{"compound": "cubic SrMgAlNbO6", "space_group": "F-43m, #216", "method": "hybrid DFT (HSE06)", "theoretical electronic band gap [eV]": 3.49}
{"compound": "tetragonal Hf6ZrTiRh4", "space_group": "I4mm, #107", "method": "optB88-vdW", "atomic volume [A^3/atom]": 18.3}
{"compound": "Pb2CdSnTe4", "space_group": "P4mm", "method": "hybrid DFT (HSE06)", "remark": "without LO-TO splitting", "highest Γ-point phonon frequency [cm-1]": 123}
{"compound": "monoclinic La4O2TeS3", "space_group": "Cm, #8", "method": "DFT (PBEsol)", "formation energy [eV/atom]": -2.56}
{"compound": "rhombohedral ordered In0.4Al0.6N", "space_group": "R-3m, #166", "system": "at a pressure of 5 GPa", "method": "DFT (PBEsol)", "theoretical Eg (direct) [eV]": 2.515}
{"compound": "MgCdCo2O4", "space_group": "R3m", "method": "DFT (r2SCAN)", "remark": "not the ground state", "theoretical electronic band gap [eV]": 0.00}
{"compound": "tetragonal In4PAsSb2", "space_group": "I-4, #82", "method": "DFT (PBEsol)", "frequency of the lowest Γ-point optical mode (negative values denote imaginary frequencies) [cm-1]": 43.33, "lattice thermal conductivity at 300 K, averaged over x, y and z [W/m-K]": 10.71, "lattice thermal conductivity perpendicular to the c axis at 300 K [W/m-K]": 10.80, "lattice thermal conductivity κL along c at 300 K [W/m-K]": 10.51, "directionally averaged lattice thermal conductivity at 300 K without isotope scattering [W/m-K]": 10.73}
{"compound": "tetragonal TiNbO4", "space_group": "I-4m2, #119", "system": "uniaxial strain ∥ [001]: -2%", "method": "DFT (r2SCAN)", "atomic volume [A^3/atom]": 12.3}